Calculated properties

1. HfZr2NbN4 [P3m1]: PET-OMat-S (machine-learned potential) lowest optical phonon at the zone centre (negative if imaginary) 95.03 cm⁻¹
2. Y3Pd2Cu [P4/mmm, No. 123]: PET-OMat-S (machine-learned potential) lowest optical phonon at the zone centre (negative if imaginary) 57.52 cm⁻¹
3. TlGaSSe [R3m, No. 160]: r2SCAN+D3(BJ) lowest optical phonon at the zone centre (negative if imaginary) 19.46 cm⁻¹
4. LiZnN [F-43m], -0.5% uniaxial strain along [111]: PET-OMat-S+D3(BJ) (machine-learned potential) lowest optical phonon at the zone centre (negative if imaginary) 352.5 cm⁻¹, mean lattice thermal conductivity at 300 K 17.62 W/(m K), lattice thermal conductivity across the c axis at 300 K 17.54 W/(m K), lattice thermal conductivity along the c axis at 300 K 17.80 W/(m K), mean lattice thermal conductivity at 300 K with a single isotope of each element 21.42 W/(m K)
5. 2H-ScCuO2, -1% [0001] uniaxial strain: DFT (PBEsol) lowest optical phonon at the zone centre (negative if imaginary) 44.86 cm⁻¹, mean electronic relative permittivity 6.097, long-wavelength refractive index (mean over directions) 2.469, birefringence (extraordinary less ordinary index) -0.172
6. Ag2TlGaO4 [P-3m1, No. 164]: MACE-MPA-0 (machine-learned potential) lowest optical phonon at the zone centre (negative if imaginary) 28.23 cm⁻¹
7. NaBaAs [P-6m2, No. 187]: DFT (PBEsol) lowest optical phonon at the zone centre (negative if imaginary) -31.83 cm⁻¹
8. LaCuAl5 [P4/mmm, No. 123]: PET-OMAD-S (machine-learned potential) lowest optical phonon at the zone centre (negative if imaginary) 93.66 cm⁻¹
9. F (fluorine) [Cmce, No. 64], at 2 GPa: DFT-LDA lowest optical phonon at the zone centre (negative if imaginary) 59.63 cm⁻¹
10. Al4N3P [P-43m, No. 215]: PET-OMat-S (machine-learned potential) lowest optical phonon at the zone centre (negative if imaginary) 231.5 cm⁻¹, mean lattice thermal conductivity at 300 K 53.75 W/(m K), mean lattice thermal conductivity at 300 K with a single isotope of each element 53.76 W/(m K)
11. Si3Ge7 [R3m, No. 160], under biaxial strain of +1% in the (0001) plane: PET-OMat-S (machine-learned potential) lowest optical phonon at the zone centre (negative if imaginary) 48.07 cm⁻¹
12. Rb2NaRhF6 [Fm-3m, No. 225]: DFT (PBEsol) lowest optical phonon at the zone centre (negative if imaginary) 66.22 cm⁻¹
13. LuInSe2 [R3m, No. 160]: DFT (PBEsol) lowest optical phonon at the zone centre (negative if imaginary) 45.67 cm⁻¹
14. La2Ge2Se [R-3m, No. 166], [0001]–[11-20] shear strain: +2.25%: DFT-LDA lowest optical phonon at the zone centre (negative if imaginary) 93.23 cm⁻¹
15. MgZn4S5 [R3m]: DFT (r2SCAN) lowest optical phonon at the zone centre (negative if imaginary) 45.05 cm⁻¹, mean lattice thermal conductivity at 300 K 18.57 W/(m K), lattice thermal conductivity across the c axis at 300 K 21.04 W/(m K), mean lattice thermal conductivity at 300 K with a single isotope of each element 19.52 W/(m K)
16. InAl3Sb4 [Cm, No. 8]: PET-OMAD-S (machine-learned potential) lowest optical phonon at the zone centre (negative if imaginary) 40.95 cm⁻¹
17. Ga2NP [P3m1, No. 156]: DFT (PBEsol) lowest optical phonon at the zone centre (negative if imaginary) 63.96 cm⁻¹
18. BaAuSn [P6_3/mmc, No. 194], under biaxial strain of +1.5% in the (11-20) plane: DFT (PBEsol) lowest optical phonon at the zone centre (negative if imaginary) 37.25 cm⁻¹
19. Hf3Cu [P4/mmm, No. 123], in the unit cell of Hf3Pd: DFT (r2SCAN) lowest optical phonon at the zone centre (negative if imaginary) 82.79 cm⁻¹, resistivity from phonons at 300 K (in the basal plane) 49.34 μΩ cm, resistivity from phonons at 300 K (along c) 113.8 μΩ cm, electron-phonon coupling constant λ 0.539, electrons' mean free path at 300 K 2.724 nm
20. CsRbK2CdAs2 [R3m]: DFT (r2SCAN) lowest optical phonon at the zone centre (negative if imaginary) 29.06 cm⁻¹
21. ScTaO4 (scandium tantalate) [Cmmm, No. 65]: DFT (PBEsol) (remark: doubtful: two programs disagree under PBEsol) lowest optical phonon at the zone centre (negative if imaginary) 28.29 cm⁻¹
22. Mg2CdZnTe4 [P-4m2, No. 115], (110)-plane biaxial strain: +3%, cell clamped out of plane: DFT (PBEsol) lowest optical phonon at the zone centre (negative if imaginary) 36.63 cm⁻¹
23. RhSn2 [Fm-3m, No. 225], under biaxial strain of -1% in the (001) plane: N12 lowest optical phonon at the zone centre (negative if imaginary) 142.3 cm⁻¹
24. Si2GeSn [P3m1, No. 156]: hybrid DFT (HSE06) lowest optical phonon at the zone centre (negative if imaginary) 49.45 cm⁻¹